Computed values

With r²SCAN with a full core hole, we obtain for an O atom (neighbours In at 2.07 Å (which has 5 O), In at 2.12 Å (6 O), In at 2.15 Å (6 O); 2.21 Å from the defect) at an O vacancy (charge +2; the missing O was bonded to 3 In; nearest metals In at 2.0 Å, In at 2.1 Å, In at 2.2 Å, In at 3.4 Å and In at 3.6 Å) in amorphous In2O3 (1 eV broadening, energy scale calibrated to ZnO's measured peak) (remark: such values missed their lab check; a learned potential made the glass) an oxygen K-edge photoabsorption onset (defined by σ reaching 0.25 Mb) of 531.42 eV, a center of mass of the O K-edge XAS spectrum between 528 and 548 eV of 537.86 eV, an energy of the 1st of 2 peaks in the oxygen K-edge X-ray absorption spectrum of 533.2 eV and a position of the 2nd of 2 oxygen K-edge absorption peaks of 536.5 eV.

Calculations on the band of the bend of OH bonded to Al and In (the lower in wavenumber of 2 such; 2 modes per cell) at the reacting site after the step O-H* + AlMe3 → O-AlMe2* + CH4 on amorphous InGaZnO4 surface carrying 6.9 × 10¹⁴ OH/cm² (1.2 nm² cell) with rev-vdW-DF2 (remark: not checked against measurements; one small patch, and a learned potential made the glass; the product may have lower forms; less sure, as it couples to atoms that were held) yield an integrated IR absorption intensity per cell, polarised along the surface normal of 3.5 km/mol.

With RPBE on r²SCAN geometries, we obtain for Hf migration by the vacancy mechanism in MoC (P-6m2) (on Mo's site, paired with a vacancy of Mo) (remark: not checked against measurements) an E_b(solute–vacancy), with E_b > 0 for attraction of 0.43 eV.

With harmonic transition-state theory on optB88-vdW//rev-vdW-DF2, we obtain for CH3OH* → CH2OH* + H* on Ir(111) precovered with 3.9 CO/nm² (1.03 nm² cell) (remark: the same calculation in rev-vdW-DF2 missed its lab check on clean surfaces' barriers; any barrier to entering the layer is left out) a log₁₀ of the reaction probability per gas-surface collision at 300 °C, without blocking by the layer of -6.7.

With GGA-PBEsol, we obtain for the band of the scissor of NH2 bonded to Si (one mode per cell) at the reacting site after the step N-H* + SiMe3(NMe2) → N-SiMe3* + HNMe2 on β-Si3N4(10-10) with surface densities of 4.5 nm⁻² for NH2 and 4.5 nm⁻² for NH (1.3 nm² cell) (remark: not checked against measurements; the product may have lower forms; rough, from few k-points) an I_IR per cell (in-plane, x + y) of 8.0 km/mol.

With PBEsol on HSE06 geometries, we obtain for La on Hf's site next to a vacancy of O in HfO2 (Pca21) (charge 0, spin 1/2, on the O site with 3 Hf at a mean 2.10 Å, about C1 symmetry, nucleus: Hf with 6 O at 2.04 to 2.20 Å, with the most spin) (remark: the electron may be partly the host's own) a Voronoi spin population of the atom of 0.251 electrons.

Calculations on a C atom (in C2H5Zn; bonded to 3 H and C) of the adsorbed product of the step ZnEt2 → ZnEt* + Et* on pristine Pd(111) (coverage 0.95 per nm²) with r²SCAN+rVV10 (remark: the product may have lower forms) yield a smallest bond length d(C–H) of 1.09 Å, a longest C–H bond of 1.10 Å, a r(C-C) of 1.53 Å and a height z (z = 0 at the top heavy atom of the adsorbate-free surface) of 3.7 Å.

With r²SCAN-D4/SMD//B3LYP-D4, we obtain for the reaction of the OH⁻ ion with SiH(GeH3)(OH)-H (a cluster model of SiGe) in water that breaks the Si-H bond (3 further explicit waters, etchant at 1 mol/L, associative path) (remark: this method missed its lab check) a free energy of the product complex with respect to the isolated reactants at 25 °C of -93.0 kJ/mol.

Calculations on the Zn_Al–C_Al center in alpha-aluminum oxide (charge -1, spin 1/2, about C1 symmetry, nucleus: Al with 6 O at 1.75 to 2.06 Å, 3.1 Å from the atom with the most spin) with HSE06 (remark: the isotropic part lacks core polarization) yield an a_iso(²⁷Al) of 22.8 MHz and a ²⁷Al dipolar hyperfine coupling b (A_∥ = a_iso + 2b) of 1.93 MHz.

Calculations on Ag hopping along the Ir/TiN coincidence interface (Ir(111) ∥ TiN(111), Ti-terminated) (matched at 16:13 surface cells, rotated by 13.9°, TiN strained by 0.8% and 0.8%) with RPBE (remark: the same calculation in r2SCAN missed its lab check; an idealized interface; metastable, as the host can rebuild around the defect) yield a solute segregation energy from the preferred site in bulk iridium (negative for binding) of -0.38 eV.

With r²SCAN, we obtain for a freestanding 0.87-nm-diameter nanowire oriented along the [110] direction of trimolybdenum silicide (Mo3Si) (#223) (28 atoms per repeat, as Mo21Si7) a bond deficit of the ideal cut normalised to the bulk bond count (r_cut = 3.28 Å) of 32 % and an undercoordinated atom fraction (as cut, before relaxation) of 82 %.

Calculations on an O atom (bonded to 2 In and 2 Zn; 2.70 Å from the defect) at two interstitial H from a split H2 (charge 0; as one H on metal and a hydroxyl; the metals nearest to either H are Zn at 1.6 Å, Zn at 2.4 Å, In at 2.5 Å, Zn at 2.6 Å and In at 2.7 Å) in amorphous In-Zn mixed oxide with a molar In-to-Zn ratio of 2:1 with LAK on r²SCAN geometries (remark: such values missed their lab check; a learned potential made the glass) yield a ¹⁷O NMR quadrupolar coupling parameter C_Q of 3.07 MHz.

With r²SCAN, we obtain for a Ga atom (bonded to 5 O; to 4 O without the defect; 3.75 Å from the defect) at an O vacancy (charge +2; the missing O was bonded to 2 Ga and 1 Zn; nearest metals Ga at 1.8 Å, Zn at 2.3 Å, Ga at 2.4 Å, Ga at 3.1 Å and Ga at 3.1 Å) in amorphous Ga-Zn oxide (Ga:Zn = 2:1) (remark: such values missed their lab check; a learned potential made the glass) a ⁷¹Ga quadrupole coupling C_Q (eQV_zz/h) of 9.8 MHz and an EFG asymmetry parameter η of 0.85.

With r²SCAN, we obtain for an In atom (bonded to 6 O; 2.97 Å from the defect) (the higher in coupling of 2 such) at interstitial H (charge -1; as a hydroxyl; nearest metals Zn at 2.4 Å, In at 2.5 Å, Zn at 2.7 Å, In at 2.8 Å and In at 3.0 Å) in amorphous In-Ga-Zn-O (In:Ga:Zn = 4:1:1) (remark: such values missed their lab check, which had only other elements; a learned potential made the glass; it may ionize in a larger cell; metals trap two of the electrons, and in HSE06 such forms are almost never as stable as charge +1) a QCC C_Q for In-115 of 189 MHz and an EFG asymmetry parameter η of 0.78.

Calculations on gaseous GeMe(CF3) (name: methyl(trifluoromethyl)germanium) with binary-encounter-Bethe (BEB) theory on G0W0 levels//ωB97X-D3(BJ) (remark: this method missed its lab check) yield a total electron ionization (EI) cross-section maximum of 11.4 Å².

Calculations on the Si_Y–Ca_Y center in cubic yttria (#206) (charge -1, spin 1/2, on the Y site with 6 O at a mean 2.28 Å and the Y site with 6 O at a mean 2.28 Å, about C1 symmetry) with HSE06 (remark: this charge is never the stable one) yield a total spin population on the Ca atoms of 0.00 electrons, a total spin population on the O atoms of 0.38 electrons, a total spin population on the Si atoms of 0.01 electrons and a total spin population on the Y atoms of 0.62 electrons.

Calculations on Si-O bond breaking by HF2⁻(aq) in SiO2 modeled as a Si(OH)2F-OSi(OH)3 cluster (1 further explicit water, etchant at 1 mol/L, associative path) with DLPNO-CCSD(T)/CBS//B3LYP-D4 plus ωB97M-V/SMD solvation (remark: this method missed its lab check; with so few waters the separated reactants lie too high, so the etchant seems too reactive) yield a Gibbs free energy of the reactant complex relative to the separated reactants at 25 °C of -6.8 kJ/mol, a ΔG‡(TS1) vs. separated reactants (Si–F formation, 25 °C) of 18.6 kJ/mol, a G_rel of the intermediate (adduct, 25 °C, separated reactants as reference) of -2.8 kJ/mol, a G(TS2) − G(separated reactants) for Si–O bond breaking with H transfer at 25 °C of 31.8 kJ/mol and a free energy of the product complex with respect to the isolated reactants at 25 °C of -24.3 kJ/mol.

With RPBE on r²SCAN geometries, we obtain for a recoiling F atom in AlF3 (α-AlF3 structure, bonded to 2 Al, 176-atom cell at 0 K, kicked along [0.76 0.24 -1 0.91], 28° from pointing at a bonded neighbour, on a line that passes 0.7 Å from the F atom 5.0 Å ahead, one trajectory after a recoil of 46.9 eV) (remark: not checked against measurements) a maximum potential energy along the trajectory relative to the perfect crystal of 29.74 eV.

With LAK on r²SCAN geometries, we obtain for an O atom (bonded to 2 In and 2 Zn; 3.87 Å from the defect) at interstitial H (charge +1; as a hydroxyl; nearest metals Ga at 2.4 Å, Zn at 2.5 Å, Ga at 2.7 Å, Zn at 2.8 Å and In at 2.9 Å) in amorphous In-Ga-Zn oxide (In:Ga:Zn = 1:1:2) (remark: such values missed their lab check; a learned potential made the glass) a ¹⁷O NMR quadrupolar coupling parameter C_Q of 1.61 MHz.

With r²SCAN on r²SCAN+rVV10 geometries, we obtain for a C atom (bonded to 3 H and Al, and to W of the surface; one of 3 alike) of intact adsorbed AlMe3 on pristine W(110) (coverage 0.88 per nm²) (remark: at best metastable, as a reacted form is lower) a Bader charge on C in the ground state of -0.76 e, a C Bader charge (core-hole state, incl. hole charge) of -1.41 e and a Bader electrons gained by the adsorbate upon core-hole creation (overestimates the charge transfer) of 0.53.

Calculations on N(CH3)2 adsorbed on Al-terminated D023-ZrAl3(110) with rev-vdW-DF2 (remark: this method missed its lab check) yield a formation energy E_f with respect to gaseous CH4, NH3 and H2 of 0.26 eV.

With binary-encounter-Bethe (BEB) theory on G0W0 levels//ωB97X-D3(BJ), we obtain for gaseous AlMe3(NCMe) (name: (acetonitrile)trimethylaluminium) (remark: not checked against measurements) an incident electron energy at maximum ionization cross section of 68 eV.

With HSE06+rVV10 on r²SCAN+rVV10 geometries, we obtain for one In atom on free-standing monolayer h-BN with a single B vacancy, at 6% biaxial tension (remark: not checked against measurements; leaving the opening costs more; this method shows no barrier at that structure) a through-sheet diffusion barrier from where the atom lands of -0.01 eV.

Calculations on initially clean rutile SnO2(110) with 3.1 adsorbed HF molecules per nm² (1.29 nm² cell) with r²SCAN+rVV10 (remark: sensitive to the slab's thickness) yield a mean Bader charge per added hydrogen atom bonded to 1 O of 0.65 e and a mean H-O bond distance for added H coordinated to 1 O of 0.985 Å.

Calculations on the Mo_i defect in Al7 N8 Sc1 (#8) (an ordered alloy) with G0W0@r²SCAN + r²SCAN relaxation energies (remark: a lower state may be missing; less sure for a partly filled d or f shell; the host's gap may be too narrow; not converged with the cell's size; not checked against measurements) yield an E(0/1-) - E_VBM of 5.56 eV.

With PBE0-D3(BJ)/SMD//B3LYP-D4, we obtain for H3PO4-induced splitting of MoO2(OH)-OMoO2OH (MoO3 model cluster) at its Mo–O bond under aqueous conditions (4 further explicit waters, etchant at 1 mol/L, an alternative to the lowest path found, a path on which the metal first binds the new group) (remark: this method missed its lab check; the metal has fewer neighbors than in many solids, so may react far more easily than its film; the metal may hold too few waters; ωB97M-V's barriers on metals are below measured ones; forms with a further bridge, which can be much lower, were left out) an overall free-energy barrier ΔG‡ (25 °C, largest climb from the reactants or any earlier minimum) of 32.5 kJ/mol.

Calculations on the reaction Rh(MeCp)* → Rh* + (MeCp)* on Rh(100) with RPBE//rev-vdW-DF2 (remark: a ligand is bound by another atom than usual; an adsorbate's ring lies on the surface, and has nearly left its metal) yield an E_a from the adsorbed reactant of 0.16 eV.

Calculations on an O atom (bonded to 1 In and 2 Ga at 1.83 to 2.17 Å) in amorphous In-Ga oxide (In:Ga = 1:2) (defect-free, quenched sample 6) with LAK on r²SCAN geometries (remark: such values missed their lab check; a learned potential made the glass) yield a ¹⁷O NMR quadrupolar coupling parameter C_Q of -5.39 MHz.

Calculations on an O atom (bonded to 1 In and 2 Ga; 2.92 Å from the defect) at an O vacancy holding two H (charge 0; as two H on metals; the missing O was bonded to 1 In, 1 Ga and 1 Zn; nearest metals Ga at 1.7 Å, Zn at 2.1 Å, In at 2.3 Å, Ga at 3.3 Å and Ga at 3.7 Å) in amorphous In-Ga-Zn-O (In:Ga:Zn = 1:4:1) with r²SCAN (remark: not checked against measurements; a learned potential made the glass; with the core hole its sign may differ) yield a ΔE_B(O 1s, initial state) with respect to the pristine-film O average of 0.54 eV and an initial-state O 1s core-level binding energy shift relative to the same atom in the defect-free structure of 0.35 eV.

With r²SCAN ΔSCF on r²SCAN+rVV10 geometries, we obtain for a surface N atom (bonded to 3 Ga, and to C of the adsorbate; 0.1 Å below the adsorbate-free surface's top heavy atom) beside intact adsorbed CoCp(CO)2 on pristine GaN (10-10) facet (coverage 1.01 per nm²) (remark: its lab check passed, but had no case like this) a BE(N 1s) relative to E_vac of the surface prior to adsorption (single-line experimental calibration) of 402.67 eV, a N 1s CLS relative to the substrate component of 0.88 eV, an initial-state contribution to the N 1s core-level shift relative to the substrate peak of 0.52 eV and a final-state relaxation term in BE(N 1s) − BE(substrate N 1s) of 0.36 eV.

Calculations on the reaction Al(N(CH3)2)2* → Al(N(CH3)2)* + N(CH3)2* on Al/Cu-terminated η2-CuAl(001) (axes b < c < a) with harmonic transition-state theory on optB88-vdW//rev-vdW-DF2 (remark: the same calculation in rev-vdW-DF2 missed its lab check on barriers; the barrier may be too low, as DFT didn't follow the whole path) yield a log10(k_f/s⁻¹) at 200 °C of 0.9, a log10(k_f/s⁻¹) at 300 °C of 3.1, a log10(k_f/s⁻¹) at 400 °C of 4.7 and a log10 k_b (s⁻¹ per site, unit coverages) at 300 °C of 6.0.

Calculations on GaN (P63mc) with Hg on 6.25% of the Ga sites (2.7×10²¹ cm⁻³) (periodic array of neutral dopants, at the undoped r2SCAN lattice, no spin-orbit coupling) with r²SCAN (remark: not checked against measurements; the valence band edge is ill-defined) yield a doping-induced shift of the lowest level of the split valence band edge (majority spin) of -0.285 eV, a spectral weight of the lowest majority-spin VBM-derived level of 27 %, a shift due to doping of the second-lowest majority-spin level arising from the splitting of the valence band maximum (VBM) of 0.160 eV and a spectral weight of the next-to-lowest majority-spin level formed by the splitting of the top of the valence band of 62 %.